First-principles data

Calculations on a neutral O vacancy in K2NiF4-type Ca2SiO4 (space group I4/mmm) (site 4c at 0 0.5 0, O-rich) with r²SCAN yield a defect formation enthalpy ΔH<sub>f</sub> of 6.45 eV.
With HSE, we obtain for a configurationally random alloy of RuGe<sub>0.891</sub>Si<sub>0.109</sub> (space group P2<sub>1</sub>3) a band gap from the valence band maximum to the conduction band edge near k = (0.33, 0.1, 0) of 0.63 eV and a band gap from the valence band maximum to the conduction band edge near k = (0.3, 0.22, 0) of 0.63 eV.